First-principles data

PBEsol gives a neutral missing aluminum atom (v_{Al}) (next to 4 N) in monoclinic Al4Ga4N5As3 (space group Cm, No. 8) (vs. pure elements, 32 atoms/cell) (remark: doubtful: a label or description may not fit the structure that was computed) a defect formation energy of 0.49 eV. OFR2 predicts that a neutral Sb-on-Ni antisite (next to 8 Ni and 4 Sb) in Ni6InSb (space group P4/mmm) (32-atom cell, from the pure elements) (remark: doubtful: it includes the strain energy of another functional's geometry) has a defect formation energy of 2.81 eV. r2SCAN gives a neutral S vacancy (next to 3 W) in TaWS2Se2 (space group R3m) (24-atom cell, from the pure elements) (remark: doubtful: it includes the strain energy of another functional's geometry) a defect formation energy of 3.74 eV. PBEsol predicts that a neutral In vacancy in AgZnIn (space group P3m1) (27-atom cell, from the pure elements) has a defect formation energy of 0.45 eV. r2SCAN gives a neutral Rh-on-Ru antisite (site 3 of 3) in Y2Ru3RhSi4 (space group P-4m2) (30-atom cell, from the pure elements) a defect formation energy of -0.48 eV. LDA gives a neutral Sb interstitial in In3Al3P4Sb2 (space group P1) (48-atom cell, from the pure elements) (remark: doubtful: it includes the strain energy of another functional's geometry) a defect formation energy of 2.25 eV. PBEsol gives a neutral missing aluminum atom (v_{Al}) (site 1 of 2) in triclinic Al3Ba2 (space group P-1, No. 2) (30-atom simulation cell, Ba-rich chemical potentials) a defect formation energy of 0.52 eV. LDA gives a neutral Na vacancy in Rb2NaP (space group P63/mmc) (32-atom cell, from the pure elements) (remark: doubtful: it includes the strain energy of another functional's geometry) a defect formation energy of 1.33 eV. MACE-MPA-0 (machine-learned potential) gives a neutral missing hafnium atom (v_{Hf}) (next to 3 P) in trigonal ordered Hf2BiAs0.5P0.5 (space group P-3m1, No. 164) (vs. pure elements, 32 atoms/cell) a defect formation energy of 1.69 eV. PET-OMat-S+D3(BJ) (machine-learned potential) predicts that a neutral Al-on-As antisite (site 2 of 3) in Al6PAs5 (space group Cm) (36-atom cell, from the pure elements) has a defect formation energy of 3.74 eV. r2SCAN gives a neutral Cd vacancy (site 1 of 2) in Mg2Cd2S3Te (space group R3m) (32-atom cell, from the pure elements) a defect formation energy of 4.01 eV. MACE-MPA-0 (machine-learned potential) gives a neutral aluminum-on-ruthenium antisite defect (Al_{Ru}) in rhombohedral Al4Pd2RuLa (space group R-3m, No. 166) (vs. pure elements, 32 atoms/cell) a defect formation energy of 1.37 eV.